DFT results

DFT (r2SCAN) predicts that YAg2Au4Al (R-3m, no. 166) has a real part of the dielectric function at 633 nm of -14 and an Im(ε) at 633 nm of 19. DFT (r2SCAN) gives BaIrSn2Ge (I4mm, no. 107) a real part of the dielectric function at 633 nm of -0.95 and an Im(ε) at 633 nm of 17. DFT (r2SCAN) predicts that MgHfZnGa (Pmmm, no. 47) has a real part of the dielectric function at 633 nm of 5.0 and an Im(ε) at 633 nm of 17. DFT (r2SCAN) gives MgPt7Ge2 (I4/mmm, no. 139) a real part of the dielectric function at 633 nm of -5.1 and an Im(ε) at 633 nm of 25.